DFT results

| Crystal | Space group | Method | Result |
|---|---|---|---|
| Ba2As2TeO9 | P-1, no. 2 | DFT (r2SCAN) | C11 91.8 GPa; C12 21.6 GPa; C13 32.2 GPa; C22 97.7 GPa; C23 31.1 GPa; C33 74.5 GPa |
| BaHgS2 | Pmc21, no. 26 | r2SCAN+rVV10 | C44 26.5 GPa; C55 16.1 GPa; C66 19.0 GPa |
| SrLa2O4 | Pnma, no. 62 | DFT (r2SCAN) | C44 51.2 GPa; C55 43.9 GPa; C66 41.7 GPa |
| PbPt2O4 | P-1 | DFT (r2SCAN) | C44 58.4 GPa; C55 53.9 GPa; C66 58.6 GPa; C14 15.7 GPa; C15 -9.0 GPa; C16 13.6 GPa |
| Sc3Co2 | C2/m, no. 12 | DFT (r2SCAN) | C46 -3.8 GPa |
| Cu2ZnAl2 | Pmmn | DFT (r2SCAN) | C11 213 GPa; C12 39.9 GPa; C13 80.6 GPa; C22 206 GPa; C23 95.2 GPa; C33 182 GPa |
| Ba2NbF8 | Cm, no. 8 | DFT (r2SCAN) | C46 -2.9 GPa |
| ErRhGa | Pnma | DFT (r2SCAN) | C11 168 GPa; C12 97.0 GPa; C13 81.9 GPa; C22 156 GPa; C23 126 GPa; C33 188 GPa |
| MgIn2S4 | P-1, no. 2 | r2SCAN+rVV10 | C11 91.2 GPa; C12 39.1 GPa; C13 20.4 GPa; C22 91.0 GPa; C23 20.4 GPa; C33 50.4 GPa |
| Cu3GaV4O14 | P1, no. 1 | r2SCAN+U | C24 -10.4 GPa; C25 0.9 GPa; C26 -24.2 GPa; C34 -23.1 GPa; C35 -17.6 GPa; C36 -21.8 GPa |
| KPrTe4 | P4/nbm | r2SCAN+rVV10 | C11 63.1 GPa; C12 35.4 GPa; C13 13.0 GPa; C33 35.5 GPa; C44 14.3 GPa; C66 40.1 GPa |
| Ca5Pt2 | C2/c | DFT (r2SCAN) | C44 25.6 GPa; C55 24.9 GPa; C66 14.5 GPa; C15 0.7 GPa; C25 -3.1 GPa; C35 -2.6 GPa |
| CuAuTe4 | P2/c, no. 13 | r2SCAN+rVV10 | C46 1.5 GPa |
| LaMn2Si2 | I4/mmm, no. 139 | DFT (r2SCAN) | C11 182 GPa; C12 35.9 GPa; C13 50.9 GPa; C33 145 GPa; C44 76.8 GPa; C66 65.8 GPa |
| ordered Mg0.75Zn0.25O | Cm, no. 8 | DFT (r2SCAN) | C44 49.6 GPa; C55 44.3 GPa; C66 52.7 GPa; C15 -17.3 GPa; C25 -3.6 GPa; C35 -3.4 GPa |
| Ba6Co25S27 | P-1, no. 2 | DFT (r2SCAN) | C24 -0.5 GPa; C25 0.0 GPa; C26 -2.7 GPa; C34 -0.5 GPa; C35 -2.1 GPa; C36 -0.3 GPa |
| HfPdAg | Cmcm, no. 63 | DFT (r2SCAN) | C44 60.5 GPa; C55 23.3 GPa; C66 67.5 GPa |
| Ba3AlAs3 | Cmce, no. 64 | r2SCAN+rVV10 | C11 77.7 GPa; C12 25.6 GPa; C13 17.8 GPa; C22 72.5 GPa; C23 26.5 GPa; C33 83.9 GPa |
| Sr2LaSbO6 | R-3, no. 148 | DFT (r2SCAN) | C15 -5.0 GPa |
| Na6P4O10·4H2O | P-1, no. 2 | DFT (r2SCAN) | C45 0.8 GPa; C46 0.6 GPa; C56 1.4 GPa |
| Ti3O5 | P1, no. 1 | r2SCAN+U | C11 299 GPa; C12 151 GPa; C13 121 GPa; C22 277 GPa; C23 100 GPa; C33 301 GPa |
| MnP-type PdSi | - | DFT (r2SCAN) | C11 255 GPa; C12 131 GPa; C13 109 GPa; C22 187 GPa; C23 151 GPa; C33 254 GPa |
| FePdP6 | C2/m, no. 12 | DFT (r2SCAN) | C11 301 GPa; C12 66.7 GPa; C13 77.5 GPa; C22 292 GPa; C23 78.6 GPa; C33 289 GPa |
| Na2BaSi2O6 | P21, no. 4 | DFT (r2SCAN) | C46 -5.6 GPa |